We ran PET-MAD-S 1.6 (machine-learned potential) on Ti7AgC8 [Fmmm] (close pair) and found that its pair interaction energy (negative = attractive) is -0.109 eV. When Ti2Nb2Mo2CoCu [P-4m2] is calculated with r2SCAN (remark: doubtful: it includes the strain energy of another functional's geometry), the ΔE_mix vs. F-43m TiNbMoCo and F-43m TiNbMoCu is -8.806 meV/atom. We ran PET-OMat-S (machine-learned potential) on a neutral P vacancy (9-fold site) in HfV6P4 [P-6m2] (33-atom cell, from the pure elements) and found that its ΔE_f is 4.34 eV. We ran HSE06 on the (110) surface of Rb2LaOsO6 [Fm-3m] (6.0 Å film) and found that its mean density of states in a window of roughly ±0.2 eV centred on E_F is 0.403 states/eV per atom. When the (001) CaWF6 surface [Fm-3m] (12.6 Å slab) is calculated with r2SCAN, the average nearest-neighbour interatomic distance is 1.993 Å, the z_max − z_min of the slab's atomic positions is 12.32 Å and the shortest interatomic contact is 1.855 Å. We ran HSE06 on ordered Cd0.8Hg0.2Te0.4Se0.6 [Cm] and found that its theoretical E_gap is 0.60 eV. When the (110) TiVMoCo surface [P4mm] (4.3 Å slab) is calculated with PBEsol, the work function φ is 4.42 eV. When MgCu2SiTe4 [Pmn21] is calculated with PBEsol, the m_e* is 0.35 m₀. When the (11-20) surface of BaRuPtO6 [P312] (7.9 Å film) is calculated with PBEsol, the work function φ is 5.51 eV. We ran HSE06 on the (110) surface of Fr2Se3 [Cmc21] (6.5 Å film) and found that its specific surface energy is 0.10 J m-2. When Mo3VSe3Te5 [P3m1] is calculated with rVV10, the mean density of states in a window of roughly ±0.4 eV centred on E_F is 0.193 states/eV per atom, the spin polarization near the Fermi level is -19.88 % and the largest atomic spin magnetic moment is 0.882 Bohr magnetons. When Li2MgI4 [Cmmm] is calculated with HSE06+SOC, the theoretical largest energy gap near the Fermi level is 3.966 eV and the theoretical ε(lowest unoccupied) − ε(highest occupied) is 3.966 eV.